First-principles data

compound, symmetry, system, method, remark, energy relative to the P4/mmm (form 1) phase [meV atom⁻¹]
L12 PdCu3, "Pm-3m, #221", started as Pm-3m, DFT-r2SCAN, doubtful: it includes the strain energy of another functional's geometry, 3.63
BaCaZr2O6, "Amm2, #38", -, LDA (VWN), doubtful: it includes the strain energy of another functional's geometry, -29.64